According to ωB97M-V//PBE0-D3(BJ), the gas-phase reaction BMe2(OiPr) → BMe(OiPr) + Me (remark: not checked against measurements) has a bond dissociation enthalpy at 298 K of 434.7 kJ mol⁻¹, a ΔG (298 K, 1 bar) of 386 kJ mol⁻¹, a ΔG (500 K, 1 bar) of 352 kJ mol⁻¹ and a ΔG (700 K, 1 bar) of 318 kJ mol⁻¹.
At the r²SCAN ΔSCF on HSE06 geometries level, an N atom (bonded to 3 Si at 1.75 to 1.79 Å; 1.8 Å from the defect's centre; 1.3 Å into the amorphous Si3N4 from the interface) at a Si dangling bond (backed by three N) (charge 0; spin moment 1 μB; 2.4 Å into the amorphous Si3N4 from the interface) in a stack of SiO2/Si3N4 stack (structure 2) (remark: atoms' shifts narrowly missed their lab check; one small model of the interface; the mean of any spin-split line) shows a N 1s BE shift vs. the same atom without the defect of -0.03 eV.
According to HSE06 on r²SCAN geometries, a Zn atom (bonded to 5 O; 3.06 Å from the defect) at interstitial H (charge -1; as H on metal; nearest metals In at 1.9 Å, In at 2.1 Å, Ga at 2.2 Å, Zn at 3.0 Å and Zn at 3.1 Å) in amorphous In-Ga-Zn oxide (In:Ga:Zn = 5:1:3) (remark: such values missed their lab check; a learned potential made the glass; usually not the lowest form at this charge) has a QCC C_Q for Zn-67 of 12.8 MHz.
According to ωB97M-V//ωB97X-D3(BJ), the gas-phase dissociation PhOMe⁺ → C7H7O (SMILES [CH2]Oc1ccccc1) + H⁺ (parent molecule: anisole) (remark: not checked against measurements) has a dissociation energy at 0 K of 9.50 eV.
According to ωB97X-D3(BJ), the transition state for gas-phase addition of HCl to WO2Cl2 to form WO(OH)Cl3 (singlet path) has a distance between the H and Cl atoms of the bond being broken of 1.56 Å, a Mayer bond index of the breaking H···Cl bond of 0.50, a length of the forming W–Cl bond of 2.75 Å, a W–Cl Mayer bond order (forming bond) of 0.44, a length of the forming H–O bond of 1.23 Å and a H–O Mayer bond order (forming bond) of 0.41.
At the r²SCAN+rVV10 level, the reaction O(surface) + F2(g) → 2 F(surface) + 1/2 O2(g) on fluorinated bixbyite In2O3 (111) surface, 3.4 bridging fluorine atoms per nm², after replacing 1.7 O per nm² by 2 F each (1.78 nm² cell) (remark: not checked against measurements) shows a ΔEr averaged over coverage from 0 to this value of -4.72 eV.
According to rev-vdW-DF2, the reaction Ti(CH3CH(CH3)O)4* + H* → Ti(CH3CH(CH3)O)3* + CH3CH(CH3)OH* on Si-terminated C54-TiSi2(111) (remark: the saddle is only one stage's, and another may be higher; DFT didn't follow the whole path) has a Ti-O bond length in the transition state (breaking bond) of 1.95 Å, a TS O···H distance (bond formation) of 1.43 Å, a ν_imag of the transition state (magnitude, slab frozen) of 1105 cm⁻¹, a transition-state net Bader charge of the adsorbate of -0.46 e and a ZPVE correction to the forward barrier height of -0.09 eV.
At the RPBE-D3//r²SCAN+rVV10 level, SiMe3(OMe) adsorbed on β-Si3N4(0001) with 6.0 F and 6.0 NH per nm² (coverage 0.67 per nm², intact) (remark: not checked against measurements) shows a ΔE_ads (negative means binding) of -0.44 eV.
At the HISS level, hydrogen at an interstitial site near the interface of nitrided SiO2 with the polar basal faces of 4H-SiC (1.2 Å into the amorphous SiO2 from interface 2, the C face, (000-1), of 4H-SiC against nitrided SiO2, bonded to 1 N at charge +1, bonded to 1 C at charge -1, Fermi level at the VBM of 4H-SiC, against H2 molecules) (remark: one site in one model; not checked against measurements) shows a ΔEf, charge state +1 of -1.94 eV.
According to ωB97M-V//ωB97X-D3(BJ), the gas-phase dissociative electron attachment e⁻ + MoMeCl2 → MoMeCl + Cl⁻ (remark: not checked against measurements) has a thermochemical threshold at 0 K of 0.49 eV.
At the PBE0-D3(BJ) level, the gas-phase reaction [In(NHtBu)3]2 → 2 In(NHtBu)3 (remark: not checked against measurements) shows a dissociation enthalpy at 298 K of 210.1 kJ mol⁻¹ and a reaction entropy change at 298 K, 1 bar of 256 J/(mol K).
According to r²SCAN+rVV10, Y-substituted Al0.67Sc0.33N in the layered hexagonal phase, kept flat, with Y at 8.33% cation-site occupancy (clamped to the wurtzite phase's (0001) plane at +1% biaxial strain, one quasi-random Al28Sc16Y4N48 cell) (remark: not checked against measurements) has an a of 3.360 Å and a lattice constant c of 4.524 Å.